Calculated properties

α-quartz GeO2, P substituting for O by r²SCAN with HSE06 band edges (remark: not converged with the cell's size; an unsure finite-size correction; the host's gap may be too narrow; this method missed its lab check) -> transition level above valence band (+7/+3) 0.97 eV, transition level below conduction band (+7/+3) 4.52 eV
wurtzite AlN, K substituting for Al, M_tot = 1 μ_B at q = +1, M_tot = 0 μ_B at q = 0 by r²SCAN (remark: the spin is unsure; may be a broken-symmetry spin state; this method missed its lab check) -> transition level above valence band (+1/0) 0.66 eV, transition level below conduction band (+1/0) 4.25 eV
AlGa3P4 in P-43m, Ge substituting for Al, ordered alloy by HSE06 (remark: a less sure level; may be too deep; this method missed its lab check) -> transition level above valence band (+1/0) 2.19 eV, transition level below conduction band (+1/0) 0.09 eV
an adatom of Re on free-standing monolayer 2H-WS2 by r²SCAN+rVV10 (remark: the same atoms are lower as another defect; such values missed their lab check) -> transition level above valence band (+1/0) 0.71 eV, transition level below conduction band (+1/0) 1.26 eV, transition level relative to the vacuum level (+1/0) -5.24 eV, transition level above valence band (0/-1) 1.65 eV, transition level below conduction band (0/-1) 0.33 eV, transition level relative to the vacuum level (0/-1) -4.30 eV
corundum (Al2O3), Y substituting for Al neighboring Y substituting for Al, minimum-energy configuration at every charge state by HSE06 (remark: not checked against measurements) -> transition level above valence band (+1/0) 0.60 eV, pressure coefficient of the transition level's height above the valence band (+1/0) 1 meV/GPa, pressure coefficient of the transition level's depth below the conduction band (+1/0) 50 meV/GPa
baddeleyite (O2Zr), Ni substituting for Zr, M_tot = 2 μ_B at q = -2, M_tot = 1 μ_B at q = -3 by HSE06 -> transition level above valence band (-2/-3) 5.13 eV, transition level below conduction band (-2/-3) 0.16 eV
cubic diamond (C), interstitial C neighboring substitutional Al, minimum-energy configuration at every charge state by r²SCAN (remark: the spin is unsure) -> transition level above valence band (-1/-2) 3.48 eV, pressure coefficient of the transition level's height above the valence band (-1/-2) 0 meV/GPa, pressure coefficient of the transition level's depth below the conduction band (-1/-2) 5 meV/GPa
HfZrO4 in P21, Er on Zr's site, an ordered alloy by r²SCAN with HSE06 band edges + a polaron self-interaction correction (remark: a charge may not be stable; the host's gap may be too narrow; the carriers probably lie mostly on the host's atoms; this method missed its lab check; 4f levels left out) -> transition level above valence band (+1/0) 0.73 eV, transition level below conduction band (+1/0) 4.97 eV, transition level above valence band (0/-1) 0.76 eV, transition level below conduction band (0/-1) 4.95 eV